Simulation summary

1. gaseous SiCl2(NH3), name: amminedichlorosilicon: ωB97M-V//ωB97X-D3(BJ) proportion of Si 3p character in the extra electron's orbital at the fragmented anion geometry 84 %, proportion of Cl 3p character in the extra electron's orbital at the fragmented anion geometry 12 %, rms radius of the added electron's orbital after fragmentation of the anion 1.9 Å